DFT results

At the HSE06 on r2SCAN geometries level, tantalum interstitial at the Lomer edge dislocation in Si (Fd$\bar{3}$m) (Burgers vector 1/2⟨110⟩, line along ⟨110⟩, glide plane (001), core structure: 5/7 ring, one defect per 15.4 Å of line) (remark: the same calculation in r2SCAN missed its lab check; the crystal between the cell's cores is strongly sheared) shows a dislocation binding energy for a Fermi level 0.23 eV above the valence band maximum, positive if attractive of 0.94 eV and a dislocation binding energy for a Fermi level 0.93 eV above the valence band maximum, positive if attractive of 1.82 eV.